Computed values

Compound & Symmetry & Case & Theory & Remark & Result \\
\hline
monoclinic hafnia & P2_1/c & Fe_Hf center, total magnetization (μB): 5 for q = -1, 4 for q = -2 & DFT-HSE06 & from an extrapolated curve; such barriers missed their lab check, and real ones can be far lower & classical electron-capture energy barrier from the crossing of the configuration-coordinate curves, initial charge -1 0.41 eV \\
β-silicon nitride & - & Si_N–Va_N complex, N sites with 3 Si ligands, mean bond length 1.74 Å, and 3 Si ligands, mean bond length 1.74 Å, net spin moment 0 μB when the charge is 0 and 1 μB when it is -1, metastable geometry at charge 0 & DFT-HSE06 & one charge is never the lowest (negative U); such barriers missed their lab check, and real ones can be far lower & classical electron-capture energy barrier from the crossing of the configuration-coordinate curves, initial charge 0 1.64 eV; Marcus barrier height for electron trapping at the defect with charge 0 1.57 eV; E_b (Marcus), hole capture, q = -1 1.56 eV \\
wurtzite GaN & P63mc & Pb on Ga's site, net spin 1 μB at charge 0 and 0 μB at charge -1 & DFT-HSE06 & from an extrapolated curve; such barriers missed their lab check, and real ones can be far lower & classical hole capture barrier at charge -1 from the configuration coordinate diagram 2.29 eV \\
IGZO (InGaZnO4) & P2/m & Va_Zn center, ordered cations, spin moment of 0 μB in the 0 charge state and 1 μB in the -1 charge state, with the 0 state in a metastable geometry & DFT-HSE06 & one charge is never the lowest (negative U); may be a broken-symmetry spin state; the carrier changes its orbital on the way; such barriers missed their lab check, and real ones can be far lower & classical electron-capture energy barrier from the crossing of the configuration-coordinate curves, initial charge 0 1.19 eV \\
zinc-blende silicon carbide & - & Va_Si center, total magnetization (μB): 1 for q = +1, 0 for q = 0 & DFT-r2SCAN & the same atoms are lower as another defect; may be a broken-symmetry spin state; the spin is unsure; one charge would lose its carrier to a band; depends on the cell's size; such barriers missed their lab check, and real ones can be far lower & classical hole capture barrier at charge 0 from the configuration coordinate diagram 0.10 eV \\
diamond cubic Si & Fd-3m & Au on Si's site next to In on Si's site, net spin 2 μB at charge 0 and 1 μB at charge -1 & DD-r2SCAN & the spin is unsure; from an extrapolated curve; such barriers missed their lab check, and real ones can be far lower & classical electron-capture energy barrier from the crossing of the configuration-coordinate curves, initial charge 0 0.28 eV \\